Simulation summary

Calculations on a W atom (in C8H18N2W; bonded to 2 N, and to 2 O of the surface) of the adsorbed product of the step O-H* + O-W(NtBu)2(NMe2)* → (O)2W(NtBu)2* + HNMe2 (earlier: W(NtBu)2(NMe2)2 binds at O-H and loses NMe2 as HNMe2) on amorphous SiO2 with 4.1 OH per nm² (coverage 0.69 per nm²) with r2SCAN ΔSCF on r2SCAN+rVV10 geometries (remark: its lab check passed, but had no case like this; one small patch, and a learned potential made the glass; the surface is metastable, as it has a lower form; its calibration, in a metal, may not carry over; the product may have lower forms; less sure for a transition metal in a compound) yield a W 4f7/2 core ionization energy (relative to the vacuum level of the surface with no adsorbate, calibrated using one experimental peak) of 39.59 eV.
Calculations on interstitial H near the interfaces of the HfO<sub>2</sub>/SiO<sub>2</sub>/Si(110) structure (1.7 Å into the amorphous SiO2 from interface 4, the lower (110) face of Si against SiO2, bonded to 1 O at charge +1, bonded to 2 Hf at charge -1) with hybrid DFT (HSE06) (remark: one site in one model; the H stays a proton, with its electrons on the stack's own atoms; a charge may be bound only by the small cell; this method missed its lab check) yield an isotropic HFCC (29Si) of the atom with the largest spin population, charge state 0 of -254.6 MHz.
With HSE06 ΔSCF on r2SCAN+rVV10 geometries, we obtain for a surface O atom (bonded to 2 Zn, and to Hf of the adsorbate; 0.6 Å above the adsorbate-free surface's top heavy atom) beside the adsorbed product of the step Hf(NEtMe)4 → Hf(NEtMe)3* + NEtMe* on bare wurtzite ZnO(10-10) (coverage 0.75 per nm²) (remark: its lab check passed, but had no case like this; the product may have lower forms) an O 1s core ionization energy (relative to the vacuum level of the surface with no adsorbate, calibrated using one experimental peak) of 535.42 eV and an O 1s binding energy shift relative to the substrate peak of 0.05 eV.
With DFT (r2SCAN), we obtain for an In atom (neighbours O at 2.10, 2.11, 2.13, 2.16 and 2.18 Å; nearest metal Zn at 3.04 Å; 4.44 Å from the defect) at an O vacancy (charge +1; the missing O was bonded to 2 In and 2 Zn; nearest metals Zn at 1.8 Å, In at 2.2 Å, In at 2.5 Å, Zn at 2.6 Å and Ga at 3.3 Å) in amorphous In-Ga-Zn oxide (In:Ga:Zn = 1:1:2) (remark: not checked against measurements; a learned potential made the glass; this method's Ga and In couplings were 30 to 70% too small in two measured radicals; the isotropic part lacks core polarization; this form is never the stable one in HSE06) an A<sub>iso</sub>(¹¹⁵In) of 70.7 MHz, a principal hyperfine parameter A<sub>ii</sub> of ¹¹⁵In (smallest in magnitude) of 69.5 MHz, a principal ¹¹⁵In hyperfine coupling constant of intermediate magnitude of 69.7 MHz and a principal ¹¹⁵In hyperfine coupling constant of greatest magnitude of 72.8 MHz.
With rev-vdW-DF2//r2SCAN+rVV10, we obtain for the reaction HfCpCl3 → Hf(C5H5)Cl2* + Cl* (HfCpCl3 = trichloro(cyclopentadienyl)hafnium) at a full inhibitor layer of acetic acid (bound by AcOH → C2H3O2* + ½ H2; 7.6 per nm²) on Ru (0001), bare (slab cell with a surface area of 1.57 nm²) (remark: not checked against measurements; from a constrained structure, not a true saddle; the inhibitors move aside, over an unknown barrier) a transition-state energy relative to the separated reactants of 5.15 eV, an activation barrier relative to the adsorbed state of 5.53 eV and a transition-state destabilization by the inhibitor (positive if raised), inhibited minus uninhibited surface at their respective best sites of 7.54 eV.
Calculations on a free-standing 1.73 nm thick (0001) film of Os (P63/mmc) (8 atomic layers) with DFT (r2SCAN) (remark: not checked against measurements) yield an E − E<sub>bulk</sub> per atom at 0 K of 0.325 eV per atom and a (E − E<sub>bulk</sub>)/A at 0 K (A the nominal surface area) of 3.20 J/m2.
Calculations on B on Si's site next to interstitial Fe in diamond cubic Si (Fd-3m) (charge 0, spin 3/2, about C3v symmetry, nucleus: Fe with 1 B at 2.26 Å and 9 Si at 2.40 to 2.81 Å, part of the defect and with the most spin) with PBEsol on HSE06 geometries (remark: transition-metal guests' couplings missed their lab check; the orbital term is left out, and may be large) yield a ⁵⁷Fe Fermi contact coupling of -11.6 MHz and an axial component T of the ⁵⁷Fe hyperfine tensor (A∥ = a<sub>iso</sub> + 2T) of 1.85 MHz.
With r2SCAN+rVV10//rev-vdW-DF2, we obtain for the (101) surface of HfSi (Pnma) (outer planes as cut: Si/Si/HfSi/Hf at depths of 0.0/0.8/1.2/2.3 Å, axes: 6.9 × 3.8 × 5.2 Å) (remark: not checked against measurements) a work function φ of 5.09 eV.
With PBE0-D3(BJ)/SMD//B3LYP-D4 with no outer waters and a literature proton hydration energy, we obtain for the aqueous acid–base equilibrium [Sb(H<sub>3</sub>SiO<sub>4</sub>)(OH)<sub>2</sub>(H<sub>2</sub>O)] ⇌ H⁺ + [Sb(H<sub>2</sub>SiO<sub>4</sub>)(OH)<sub>2</sub>(H<sub>2</sub>O)]⁻ (ligand, in any protonation state: silicate) (remark: the same calculation in ωB97M-V/SMD missed its lab check; the method's mean absolute error on like measurements is 4.1 log units) a −log K<sub>a</sub> at 25 °C of 12.9.
Calculations on arsenic in an interstitial position in tellurantimony (antimony tritelluride) with DD-RSH-CAM yield a closest arsenic–tellurium distance, charge state -1 of 2.56 Å.
Calculations on gaseous Ru(CO)3(CNMe) (name: tricarbonyl(methyl isocyanide)ruthenium) with ωB97X-D3(BJ) yield a Hirshfeld charge on Ru of 0.12 e, a lowest carbonyl ligand Hirshfeld charge q(CO) of -0.12 e, a most positive Hirshfeld charge on a single CO ligand of -0.05 e and a Hirshfeld charge on the methyl isocyanide ligand of 0.18 e.
With r2SCAN+rVV10//rev-vdW-DF2, we obtain for the reaction Si(CH3)(OCH(CH2N(CH3)2)(CH3))* → dmap* + SiCH3* on Ni(111) (dmap: 1-dimethylamino-2-propoxide) (remark: not checked against measurements) a reaction energy with each species adsorbed separately of -0.17 eV.